Q: What does HSE06 hybrid DFT give for rhombohedral K3ScBr6 in R-3?
A: The calculated band gap is 4.83 eV.

Q: What does r²SCAN+rVV10 give for the tetragonal Pt3Te(001) surface in I4/mmm?
A: The work function is 3.92 eV.

Task: estimate the r2SCAN meta-GGA result for tetragonal CsTi4Ru10Al4As2 in I4/mmm.
Answer: energy of formation -0.71 eV per atom

Task: estimate the r2SCAN meta-GGA result for the hexagonal Nb5GaGe3(10-12) surface in P6_3/mcm.
Answer: work function 4.07 eV

Task: estimate the DFT (PBEsol) result for Zr2SnO2 in I4/mmm.
Answer: volume 14.7 Å³ per atom

Task: estimate the DFT (PBEsol) result for KNiV3O9 in P-6c2.
Answer: bulk modulus 47 GPa

Q: What does r²SCAN+rVV10 give for orthorhombic Li2BiTaO6 in P222_1?
A: The net moment is 0.00 μB per atom.

Q: What does r2SCAN meta-GGA give for cubic ThCu2In in Fm-3m?
A: The volume is 19.6 Å³ per atom.

Task: estimate the r2SCAN meta-GGA result for KAlOS in Cmce.
Answer: net moment 0.00 μB per atom

Q: What does r2SCAN meta-GGA give for the hexagonal NiCu4Zn(0001) surface in P-6 (remark: on the NiCuZn side of (0001), with the saddle 0.29 eV below the gas)?
A: The barrier to splitting gaseous H2 in r2SCAN is 0 eV.

Q: What does r2SCAN meta-GGA give for monoclinic Ge3SiO8 in P2_1/c?
A: The electronic permittivity by r2SCAN is 3.80.

Task: estimate the HSE06 hybrid DFT result for trigonal Cs2PrTe2I in P-3m1 (remark: 4f levels left out).
Answer: calculated band gap 2.23 eV

Q: What does r2SCAN meta-GGA give for trigonal Nd28C2O41 in P-3?
A: The density is 7.09 g/cm³ and the energy above competing phases is 39 meV/atom.

Task: estimate the HSE06 hybrid DFT result for trigonal KZr2AsN2 in P-3m1.
Answer: calculated band gap 0.00 eV

Task: estimate the DFT (PBEsol) result for an O interstitial (O_{i}) in tetragonal Nb2WB2 in P4/mbm.
Answer: binding energy of one added O atom 0.54 eV, volume that one added O atom takes up 6.9 Å³ and change of the cell's net moment with one O atom added 0.00 μB

Q: What does r2SCAN meta-GGA give for half-Heusler HfNiSn in F-43m?
A: The calculated band gap is 0.50 eV.
When it is measured, the band gap is 0.22 eV (half-Heusler, approximate, undoped).

Q: What does r2SCAN meta-GGA give for tetragonal RbBa4Nb11O22 in P4/mmm?
A: The volume is 14.2 Å³ per atom.

Q: What does r2SCAN meta-GGA give for trigonal LaIn5(BO3)6 in P-3?
A: The shear modulus is 65 GPa and the Young's modulus is 173 GPa.

Task: estimate the G₀W₀@r²SCAN (with r²SCAN's spin-orbit coupling added) result for cubic Ag4(SO4)Te in P2_13.
Answer: calculated least direct gap by G0W0 with spin-orbit coupling 1.93 eV and calculated excess of the least direct gap over the band gap by G0W0 with spin-orbit coupling 0.04 eV

Task: estimate the r²SCAN+rVV10 result for orthorhombic Tc3Ge2As in P2_12_12_1.
Answer: energy of formation -0.19 eV per atom

Q: What does r²SCAN+rVV10 give for the (331) surface of Ca2RuH6 in Fm-3m?
A: The surface energy is 0.95 J/m².

Task: estimate the r²SCAN+rVV10 result for HgGeTe in P3m1.
Answer: volume 27.1 Å³ per atom

Q: What does QSGW with the vertex give for tetragonal LiAlGeSiN4 in I-4?
A: The band gap by QSGW with the vertex is 5.64 eV and the least direct gap by QSGW with the vertex is 5.91 eV.

Q: What does r²SCAN+rVV10 give for cubic Y3AlBr3 in Pm-3m?
A: The calculated band gap is 0.00 eV.